Calculated properties

Q: What does r2SCAN+rVV10 shifted to the HSE06 gap give for RbKCl2 in R-3m?
A: The lowest photon energy with direct absorption coefficient α_dir ≥ 1 μm⁻¹ is 6.46 eV, the calculated onset energy in excess of the band gap Eg is 0.01 eV, the lowest photon energy with direct absorption coefficient α_dir ≥ 10 μm⁻¹ is 7.22 eV, the optical absorption coefficient for vertical transitions at a wavelength of 589 nm is 0.00 per μm and the ideal solar cell efficiency for a 0.5 μm thick absorber with direct absorption only is 0.0 %.